## amorphous In-Ga-Zn oxide (In:Ga:Zn = 4:2:3), O atom (neighbours In at 2.05 Å (which has 4 O), In at 2.07 Å (6 O), In at 2.10 Å (5 O); 2.6 Å from the defect) at an O vacancy (charge 0; the missing O was bonded to 1 In, 1 Ga and 1 Zn; nearest metals Ga at 1.5 Å, Zn at 1.6 Å, In at 2.1 Å, In at 3.2 Å and In at 3.4 Å), 1 eV broadening, energy scale calibrated to ZnO's measured peak
r²SCAN with a full core hole results
remark: not checked against measurements; a learned potential made the glass
maximum cross-section σ_max of the 1st of 4 O K-edge absorption peaks: 1.02 Mb
cross section at the 2nd of 4 maxima in the O K-edge NEXAFS: 0.56 Mb
O K-edge absorption cross section at the 3rd of 4 peaks: 0.68 Mb
oxygen K-edge X-ray absorption cross section at peak 4 of 4: 0.41 Mb

## vapor-phase reaction between the acetylacetonato complex Rh(acac) and H2O yielding RhH(acac)(OH), acac: acetylacetonate
PW6B95-D3(BJ)//ωB97X-D3(BJ) results
remark: the same calculation in ωB97M-V missed its lab check on activation energies; a ground state's spin is unsure
ΔH‡(298 K) relative to separated reactants on the singlet surface: -3.8 kJ mol⁻¹

## Al2Ca [Fd-3m, no. 227], Ca_Al–Al_i complex, lowest such form found
r²SCAN + dilute-defect thermodynamics with r²SCAN vibrations results
remark: not checked against measurements
log₁₀ of the thermal-equilibrium defect concentration per lattice site at 400 °C at exact stoichiometry: -27.1
log10 of the equilibrium defect site fraction (per lattice site) at 400 °C, 0.2 at.% Al excess: -31.7
log10 of the equilibrium defect site fraction (per lattice site) at 400 °C, 0.2 at.% Ca excess: -20.7

## reaction Co(tmeda)Cl* → CoCl* + tmeda* on Al/Co-terminated CoAl(110), tmeda: tetramethylethylenediamine
optB88-vdW//rev-vdW-DF2 results
remark: the same calculation in rev-vdW-DF2 missed its lab check; only an estimate, as no saddle converged
forward barrier Ea,fwd, referenced to the adsorbed reactant: 0.63 eV

## ZrO2:Ni (Pca2₁, 6.25% cation-site substitution, 3.12% of O sites vacant for charge balance), stress-free, one quasi-random Zr30Ni2O62 cell
hybrid DFT (HSE06) results
remark: not checked against measurements
calculated band gap (counting any defect levels): 4.49 eV

## electrochemical reduction of [Sn(OH)3(H2O)3]⁺(aq) by 2 e⁻ to give [Sn(OH)3]⁻(aq) with loss of 3 H2O
PBE0-D3(BJ)/SMD//B3LYP-D4 with no outer waters and a literature proton hydration energy results
remark: the same calculation in ωB97M-V/SMD missed its lab check; the method's mean absolute error on like measurements is 0.38 V
standard electrode potential relative to the standard hydrogen electrode (SHE): 0.06 V

## a-Si3N4 with an areal density of 4.3 per nm² for NH2 and 4.3 per nm² for NH, reaction N-H* + SiH(NMe2)3 → N-SiH(NMe2)2* + HNMe2 (SiH(NMe2)3 = tris(dimethylamino)silane), 1.16 nm² cell, gas at 10 Pa
transition-state theory on ωB97M-V//r²SCAN+rVV10 results
remark: r2SCAN+rVV10 missed its lab check on sticking probabilities; its edge-sharing tetrahedra may be unusually reactive; one patch of a glass that a learned potential made; the adsorbed and transition states count from slightly different forms of the surface; the slab has a lower form
activation energy for reaction out of the adsorbed state from the Arrhenius equation at 250 °C: 1.33 eV
log10 of the surface reaction rate constant relative to the adsorbed state, k in s⁻¹, T = 250 °C: -1.3

## gas-phase NH2⁺ formation via e⁻ + AsH(NH2) → AsH + NH2⁺ + 2e⁻
CCSD(T)//ωB97X-D3(BJ) results
remark: not checked against measurements
thermochemical threshold Eth(0 K): 13.81 eV

## gaseous ReH, name: rhenium monohydride
binary-encounter-Bethe (BEB) theory on Hartree-Fock orbitals with an ωB97M-V threshold results
remark: not checked against measurements; Hartree-Fock's electronic state may differ from DFT's
electron-impact total ionization cross section (TICS) at 50 eV: 6.22 Å²
electron-impact total ionization cross section (TICS) at 70 eV: 6.19 Å²
electron-impact total ionization cross section (TICS) at 100 eV: 5.80 Å²
electron-impact total ionization cross section (TICS) at 200 eV: 4.45 Å²
electron-impact total ionization cross section (TICS) at 500 eV: 2.58 Å²
electron-impact total ionization cross section (TICS) at 1000 eV: 1.56 Å²

## H2/Ir(211)
optB88-vdW//rev-vdW-DF2 results
remark: the same calculation in rev-vdW-DF2 missed its lab check on binding energies; some starts fell apart, so it may be short-lived
harmonic-oscillator adsorption free energy at 10 Pa, 200 °C: 0.63 eV
harmonic-oscillator adsorption free energy at 10 Pa, 300 °C: 0.76 eV
harmonic-oscillator adsorption free energy at 10 Pa, 400 °C: 0.89 eV

## gas-phase reaction InCl3(NH3) → InCl3 + NH3
ωB97M-V//PBE0-D3(BJ) results
remark: this method missed its lab check
bond dissociation enthalpy at 298 K: 120.6 kJ mol⁻¹
G(products) − G(reactants) at 298 K and 1 bar: 81 kJ mol⁻¹
G(products) − G(reactants) at 500 K and 1 bar: 53 kJ mol⁻¹
G(products) − G(reactants) at 700 K and 1 bar: 25 kJ mol⁻¹

## monoclinic HfO2 [P2_1/c, no. 14], substitutional Au impurity at the Hf site, in its lowest form at each charge
DFT (r2SCAN) results
remark: not checked against measurements
P_min (q = -1, EF at VBM), lowest principal value of the elastic dipole tensor Pij (P > 0 for expansion): 1.9 eV
median eigenvalue of Pij for q = -1 and EF = Ev (positive = lattice expansion): 6.6 eV
highest elastic dipole principal value for the defect with charge -1, Fermi level at the top of the valence band (expansion positive): 12.5 eV

## MoSi2 [I4/mmm], C11b structure, in shear on (013) along [100], other stresses relaxed
DFT (PBEsol) results
remark: the same calculation in r2SCAN missed its lab check
theoretical shear strength at the first true-stress peak: 29.4 GPa

## initially unpassivated, dimerized silicon (100) in the buckled p(2×2) structure, after adsorbing 6.8 bromine atoms per nm², reaction HBr(g) → Br(surface) + 1/2 H2(g), 1.18 nm² cell
RPBE//r²SCAN+rVV10 results
remark: r2SCAN+rVV10 missed its lab check on metals
mean energy of reaction for building up this coverage from zero: -1.44 eV

## InGaZnO4 (amorphous, low density, 4.75 g/cm³), O atom (bonded to 3 In; 3.56 Å from the defect) at interstitial H (charge +1; as a hydroxyl; nearest metals Zn at 2.4 Å, Zn at 2.4 Å, Ga at 2.7 Å, In at 2.9 Å and Zn at 3.4 Å)
DFT (r2SCAN) results
remark: such values missed their lab check; a learned potential made the glass
¹⁷O quadrupole coupling constant (C_Q): 4.78 MHz
EFG asymmetry parameter η: 0.24

## antipolar orthorhombic (Pbca) ZrO2 with Y on 6.25% of the cation sites and compensating vacancies on 1.56% of the O sites, with the dopants filling adjacent cation planes in turn, normal to the polar phase's c axis, stress-free, Zr30Y2O63 cell
HSE06 on r²SCAN+rVV10 geometries results
remark: not checked against measurements
total energy difference with respect to the polar Pca2_1 polymorph: -4.9 meV per formula unit

## substitutional Mn on Rh sites at the RhAl(110)/O-terminated α-quartz SiO2(0001) coincidence interface, one solute atom per 1.25 nm², matched at 10:6 surface cells, rotated by 0°, SiO2 strained by 0.9% and -1.1%
DFT (r2SCAN) results
remark: this method missed its lab check; an idealized interface, with no sites tried inside the SiO2; the partner has distorted; the conductor would break within itself first; the fracture surfaces are metastable; the bare oxygen-rich face may have a lower form
Rice-Wang ΔW_sep per solute, solute retained on the cleaved RhAl surface (< 0 embrittling): 0.60 eV
areal change in work of separation caused by the solute (negative if embrittling), solute on the RhAl fracture surface: 0.08 J/m²

## amorphous In-Ga-Zn oxide (In:Ga:Zn = 2:1:1), O atom (bonded to 3 In and 1 Ga; 2.74 Å from the defect) at interstitial H (charge -1; as a hydroxyl; nearest metals Zn at 2.3 Å, In at 2.6 Å, In at 2.7 Å, In at 3.0 Å and In at 3.0 Å)
HSE06 on r²SCAN geometries results
remark: such values missed their lab check; a learned potential made the glass; it may ionize in a larger cell; metals trap two of the electrons, and in HSE06 such forms are almost never as stable as charge +1
¹⁷O quadrupole coupling constant (C_Q): 1.23 MHz

## gas-phase dissociative ionization e⁻ + YCp2 → YCp⁺ + Cp + 2 e⁻
B2GP-PLYP-D3(BJ)//ωB97X-D3(BJ) results
remark: not checked against measurements
thermochemical threshold Eth(0 K): 9.76 eV

## gas-phase ion-pair formation e⁻ + Si(OMe) → Si⁻ + OCH3⁺ (rearranged) + e⁻
ωB97M-V//ωB97X-D3(BJ) results
remark: not checked against measurements
thermochemical threshold Eth(0 K): 10.44 eV

## F adsorbed on free-standing monolayer 1T-SnSe2
hybrid DFT (HSE06) results
remark: the same atoms are lower as another defect; such values missed their lab check
(+/0) level relative to the valence band maximum: 0.86 eV
(+/0) level's depth below the conduction band minimum: 0.66 eV
(+1/0) transition level referenced to vacuum: -5.72 eV
(0/-) level relative to the valence band maximum: 0.90 eV
(0/-) level's depth below the conduction band minimum: 0.62 eV
(0/-1) transition level referenced to vacuum: -5.67 eV

## an isolated pair of neutral Sb and La atoms, lowest electronic state found, the interaction energy over the bare nuclei's repulsion
scalar-relativistic r²SCAN results
remark: not checked against measurements
ratio of the interatomic potential to the unscreened nuclear Coulomb repulsion at 0.8 Å: 0.0148
ratio of the interatomic potential to the unscreened nuclear Coulomb repulsion at 0.9 Å: 0.0106
ratio of the interatomic potential to the unscreened nuclear Coulomb repulsion at 1 Å: 0.00762
ratio of the interatomic potential to the unscreened nuclear Coulomb repulsion at 1.1 Å: 0.00558

## Cu2O(100) slab with 5.6 bridge-bonded OH per nm² (native Cu oxide model), reaction MoF6 → MoF5* + F*, 1.43 nm² cell
r²SCAN+rVV10 results
r(Mo–O) for the bond formed, product structure: 2.12 Å
r(F–Cu) for the bond formed, product structure: 2.18 Å

## alpha-quartz SiO2 [P3221], Pd on Si's site, in its lowest form at each charge
hybrid DFT (HSE06) results
remark: the supercell may bias an open shell's anisotropy; not checked against measurements
P_min (q = +1, EF at VBM), lowest principal value of the elastic dipole tensor Pij (P > 0 for expansion): -6.3 eV
median eigenvalue of Pij for q = +1 and EF = Ev (positive = lattice expansion): 0.1 eV
highest elastic dipole principal value for the defect with charge +1, Fermi level at the top of the valence band (expansion positive): 5.1 eV